{"compound": "tetragonal Ta2B (ditantalum boride)", "space_group": "I4/mcm", "method": "LDA", "density of electronic states g(E) within roughly 0.2 eV on either side of the Fermi level [states/eV per atom]": 0.474}
{"compound": "cubic CdO (cadmium monoxide)", "space_group": "Fm-3m", "system": "under uniaxial strain of +0.75% in the [001] direction", "method": "GGA-PBEsol", "E_strained − E_unstrained [meV/atom]": 0.282, "uniaxial stress (tension positive) [GPa]": 1.006}
{"compound": "chalcopyrite cadmium germanium diarsenide", "method": "HSE", "calculated direct band gap [eV]": 0.488, "measured": "band gap 0.53 eV"}
{"compound": "triclinic C6H6N2O2Te", "space_group": "P-1", "method": "rVV10", "hole eff. mass (directional harmonic avg.) [m₀]": 2.237, "Hill-averaged shear modulus G_H [GPa]": 6.01, "Young's modulus (Voigt–Reuss–Hill average) [GPa]": 15.82, "Poisson's ratio from the Hill-averaged bulk and shear moduli": 0.316}
{"compound": "tetragonal AlV2", "space_group": "I4/mmm", "system": "constrained to the Nb2Al lattice", "method": "HSE", "K_0 [GPa]": 52}
{"compound": "monoclinic CuNCO", "space_group": "P21/m", "system": "ε_biax = +0.75% in the (001) plane", "method": "PET-OMat-S+D3(BJ) (machine-learned potential)", "volume per atom [Å^3/atom]": 13.5}
{"compound": "monoclinic In2Ni3Pd2", "space_group": "C2/m", "method": "r²SCAN", "Debye temperature from elastic wave velocities [K]": 272.9}
{"compound": "GeIn4STe6", "space_group": "P-3m1", "method": "optB88-vdW", "remark": "doubtful: it includes the strain energy of another functional's geometry", "formation energy from the elements [eV per atom]": -0.26}
{"compound": "triclinic BaGe7P10", "space_group": "P1", "method": "r²SCAN", "remark": "doubtful", "hole eff. mass (directional harmonic avg.) [m₀]": 0.667}
{"compound": "rhombohedral Al2Ga2BAs5", "space_group": "R3m", "method": "r²SCAN", "calculated band-gap energy [eV]": 0.40}
{"compound": "orthorhombic SnGa2MgN4", "space_group": "Pmm2", "method": "r²SCAN", "calculated band-gap energy [eV]": 1.08}
{"compound": "Li2MoSe4", "space_group": "Fd-3m", "method": "PBEsol+U", "m_e* [m₀]": 0.46}
{"compound": "tetragonal NiIrP", "space_group": "P4/nmm", "method": "r²SCAN", "formation energy from the elements [eV per atom]": -0.43}
{"compound": "hexagonal Ga3FeSc3Ge2", "space_group": "P-62m", "system": "ε_biax = +1% in the (10-10) plane", "method": "SevenNet-l3i5 (machine-learned potential)", "E_strained − E_unstrained [meV/atom]": 1.439, "average in-plane stress (σ_xx + σ_yy)/2 (tensile > 0) [GPa]": 1.334}
{"compound": "SnVPt2Se8", "space_group": "P2/m", "method": "HSE", "magnetic moment [μB/atom]": 0.11}
{"compound": "tetragonal Au4Pt2Ca", "space_group": "I4/mmm", "system": "under uniaxial strain of -1.2% in the [110] direction", "method": "HSE", "density of electronic states g(E) within roughly 0.2 eV on either side of the Fermi level [states/eV per atom]": 0.284, "E_strained − E_unstrained [meV/atom]": 1.351, "uniaxial stress (tension positive) [GPa]": -1.950}